{"compound": "LiBaB3S6", "space_group": "Cc", "method": "r2SCAN+rVV10", "theoretical bandgap [eV]": 3.1}
{"compound": "LiSc4O5", "space_group": "I4/m", "method": "r2SCAN+rVV10", "theoretical bandgap [eV]": 0.0}